Simulation summary

ScGe₂SbSe₅ in P3m1, trigonal by rVV10 => lowest optical phonon at the zone centre (negative if imaginary) 30.42 cm⁻¹
SrPtGe3 in I4mm, +2.4% uniaxial strain along [001] by PET-MAD-S 1.6 (machine-learned potential) => lowest optical phonon at the zone centre (negative if imaginary) 84.51 cm⁻¹
Zn₆S₂TeSe₃ in P1, triclinic, uniaxially strained by +1.5% along [001] by r²SCAN => lowest optical phonon at the zone centre (negative if imaginary) 56.77 cm⁻¹, mean electronic relative permittivity 6.381, long-wavelength refractive index (mean over directions) 2.526
RbLi₂BiBr₃Cl₃ in P1, triclinic, +0.5% (100) biaxial strain by GGA-PBEsol => lowest optical phonon at the zone centre (negative if imaginary) 37.68 cm⁻¹, mean electronic relative permittivity 3.155, long-wavelength refractive index (mean over directions) 1.776
Ta₂O₅ in C2/m, monoclinic, at a pressure of 6 GPa by r²SCAN => lowest optical phonon at the zone centre (negative if imaginary) -126.2 cm⁻¹, mean electronic relative permittivity 4.909, long-wavelength refractive index (mean over directions) 2.216 [expt.: Ta2O5 (phase not stated) at ambient pressure: electronic permittivity = 4.8, refractive index = 2.27 (at 488 nm)]
BaSrMg in F4̄3m, cubic by AM05 => lowest optical phonon at the zone centre (negative if imaginary) 85.01 cm⁻¹
SrMgAgZn in R3m, rhombohedral by GGA-PBEsol => lowest optical phonon at the zone centre (negative if imaginary) 77.97 cm⁻¹, resistivity from phonons at 300 K (in the basal plane) 11.04 μΩ cm, resistivity from phonons at 300 K (along c) 19.94 μΩ cm, electron-phonon coupling constant λ 0.344, electrons' mean free path at 300 K 10.65 nm
CsKPdSi₂ in P6̄m2, hexagonal by GGA-PBEsol => lowest optical phonon at the zone centre (negative if imaginary) 25.22 cm⁻¹
MgPtAs in F-43m by AM05 => lowest optical phonon at the zone centre (negative if imaginary) 119.3 cm⁻¹
Rb₂Sc₂F₄Br₃Cl in I4mm, tetragonal, -1.5% (001) biaxial strain by r²SCAN => lowest optical phonon at the zone centre (negative if imaginary) -46.49 cm⁻¹, mean electronic relative permittivity 2.783, long-wavelength refractive index (mean over directions) 1.668, birefringence (extraordinary less ordinary index) 0.167
CsAuCuTe₂ in Cmme, orthorhombic by r²SCAN => lowest optical phonon at the zone centre (negative if imaginary) 24.44 cm⁻¹
LaAuSb₂ in P4/nmm, tetragonal by GGA-PBEsol => lowest optical phonon at the zone centre (negative if imaginary) 38.66 cm⁻¹